According to non-spin-polarized r2SCAN+rVV10//rev-vdW-DF2 in VASP, CH3CH2CH2 dissociation into CH3CH2CH and H on Mo5Si3(110) (remark: the same calculation in rev-vdW-DF2 missed its lab check; these minima needn't be the lowest) has an Ea (forward, from the last local minimum before the TS) of 0.845 eV and a reverse barrier from the local minimum just after the transition state of 0.062 eV.

At the PBEsol ΔSCF on HSE06 geometries level, a Si atom (bonded to 4 C at 1.84 to 1.88 Å; bonded to the added C; 5.8 Å into the 4H-SiC from the interface at the Si face (0001) of 4H-SiC) at interstitial C (charge +1; spin moment 1 μB; 6.8 Å into the 4H-SiC from the interface at the Si face (0001) of 4H-SiC) in a stack of SiO2 on the basal planes of 4H-SiC (remark: atoms' shifts narrowly missed their lab check; one small model of the interface; the frozen core made Si's shifts 12% too large in test molecules) shows a ΔEB^initial(Si 2p) vs. the same atom without the defect of 0.53 eV and a final-state contribution to the Si 2p core-level shift relative to the same atom without the defect of -0.10 eV.

According to HSE06 on r2SCAN+rVV10 geometries, monoclinic Hf0.5Zr0.5O2, space group P21/c, with Al on 9.38% and V on 9.38% of cation sites (no applied stress, one SQS realization with cell contents Hf13Zr13Al3V3O64) (remark: not checked against measurements) has a ΔE relative to the polar Pca2_1 phase of -69.6 meV per formula unit.

According to r2SCAN+rVV10, HBr on chlorinated α-Al2O3(0001) (5.1 nm⁻² terminal Cl, 5.1 nm⁻² bridging OH) (molecularly adsorbed at 0.73 per nm²) has a Br-H(ads)···Cl hydrogen bond length (shortest, H···Cl) of 2.23 Å and a largest-magnitude change in Br-H bond length on adsorption (signed) of 0.019 Å.

According to r2SCAN+rVV10//rev-vdW-DF2, Al(CH3)3 adsorbed on Mo(110) precovered with 2.3 acac per nm² (1.75 nm² cell, acac: acetylacetonate) (remark: the same calculation in rev-vdW-DF2 missed its lab check on clean surfaces; the layer has a lower arrangement that the search missed) has an adsorption energy E_ads (negative = bound) of -1.53 eV.

According to r2SCAN on r2SCAN+rVV10 geometries, the reaction Al-O + HCl → Al-Cl + H-O of one molecule with one Al-O bond in glassy LaAlO3 (scission of one typical 1.79 Å bond, first shell of attacked Al: 4 O, of departing O: 2 Al + 1 La, O-centered angles involving this bond 93° and 126°) (remark: the same calculation in r2SCAN+rVV10 missed its lab check on reaction energies; a learned potential made the glass; other bonds change too; the search is unsure in glasses with a metal; the molecule falls apart with no barrier; the attacked bond doesn't fully break) has an energy of the product minus that of the free molecule plus the empty glass of 1.22 eV.

At the hybrid DFT (HSE06) level, Ga-site Mo in β-gallium oxide (charge +1, spin 1, on the Ga site with 6 O at a mean 2.00 Å, about C1 symmetry, nucleus: Ga with 4 O at 1.82 to 1.87 Å, 3.4 Å from the atom with the most spin) shows a net spin within the atom's Voronoi cell of 0.005 electrons, a site-projected net spin of s character (PAW sphere) of 0.003 electrons, a spin-up minus spin-down p occupation in the atom's PAW sphere of 0.004 electrons and a d-orbital spin population in the atom's PAW sphere of 0.001 electrons.

At the ωB97X-D3(BJ) level, the gas-phase reaction CoCp(CO)2 + Si(OH)(OSiH3)3 → Co(OH)(CO)2 + Si(OSiH3)3(cyclo[CHCHCHCHCH]) (second reactant: a molecular model of a lone silanol; surface modeled: silica) shows an internuclear separation of the reacting Co–C bond in the first reactant of 2.06 Å, a Co–C Mayer bond order in the first reactant (reacting bond) of 2.08, a Hirshfeld atomic charge on cobalt in reactant 1 of 0.00 e, a R_Si–O (reacting bond in reactant 2) of 1.63 Å, a MBO of the reacting Si–O bond in reactant 2 of 1.34 and a q(Si) (Hirshfeld, reacting atom of reactant 2) of 0.61 e.